Simulation summary

Calculations on Ni5Sc9Ge8 (Immm, orthorhombic) with r²SCAN yield an average Bader charge of Sc of 1.48 e, an average Bader charge of Ni of -0.60 e and an average Bader charge of Ge of -1.29 e.

With r²SCAN+rVV10, we obtain for C9H12N6O5 (P-1) an average electron effective mass of 7.50 mₑ.

Calculations on PdCo2Mg2Sc5 (P4/mbm, tetragonal) with r²SCAN yield an average Bader charge of Sc of 1.31 e, an average Bader charge of Mg of 0.64 e, an average Bader charge of Co of -2.86 e and an average Bader charge of Pd of -2.12 e.

Calculations on Pd3AuSn (C2/c) with r²SCAN yield a zz component of the Sn electric-field-gradient tensor in its principal axis system of -5.63 ×10²¹ V/m² and an electric field gradient asymmetry η at the tin nucleus of 0.98.